Pb3InTe4 (Pm-3m) by DFT (r2SCAN) => calculated electronic band gap 0.00 eV